First-principles data

| compound | symmetry | system | theory | remark | result |
|---|---|---|---|---|---|
| aqueous reaction Si(NHSiH3)(NH2)2-NHSiH3 + F⁻ + NH4⁺ (Si–N cleavage, silicon nitride cluster model) | - | 3 further explicit waters, etchant at 1 mol/L, its parts already together, associative path | LC-ωPBE-D3(BJ)/SMD//B3LYP-D4 | this method missed its lab check | Gibbs energy of the product complex relative to the separated reactants (25 °C) -36.6 kJ/mol |
| amorphous gallium zinc oxide with an atomic Ga:Zn ratio of 5:1 | - | O atom (bonded to 1 Ga and 2 Zn; 3.90 Å from the defect) at interstitial H (charge +1; as a hydroxyl; nearest metals Ga at 2.3 Å, Ga at 2.5 Å, Zn at 2.6 Å, Ga at 2.6 Å and Zn at 3.1 Å) | HSE06 on r2SCAN geometries | such values missed their lab check; a learned potential made the glass | quadrupole coupling C_Q of ¹⁷O 4.94 MHz |
| TS1 for aqueous H2O2 oxidation of the Si-Ge bond in the SiGe cluster SiH2(GeH3)-GeH3 | - | 2 further explicit waters, etchant at 1 mol/L, multistep oxidation; at this point: Si-O forms and 2 H transfers | B3LYP-D4/C-PCM | - | Si-Ge distance (bond to the leaving group) 2.542 Å; magnitude of the imaginary frequency 186 cm-1; Si-O distance (forming bond) 1.905 Å; angle between the forming bond and the bond to the leaving group 177 degrees |
| cubic zirconium carbide | Fm-3m, cubic | one B atom captured by the Zr monovacancy, B next to 4 C, host C displaced off the lattice sites | RPBE on rescaled r2SCAN geometries | not checked against measurements; the lone vacancy reconstructs, with host C displaced off the lattice sites | binding energy of interstitial B to the vacancy (positive if they attract, without zero-point energy) 3.54 eV; binding energy of interstitial B to the vacancy (positive if they attract, with zero-point energy from r2SCAN) 3.58 eV |